monoclinic HfO2 [P21/c], hydrogen-tin pair (H_{i}–Sn_{Hf}), total magnetic moment 0 μB for q = +1 and 1 μB for q = 0; HSE06 (remark: one charge is never the lowest (negative U); such energies were too low in their lab check); vertical emission energy if radiative (electron capture at charge +1) 0.13 eV; vertical photoionization energy (electron release from charge 0) 2.62 eV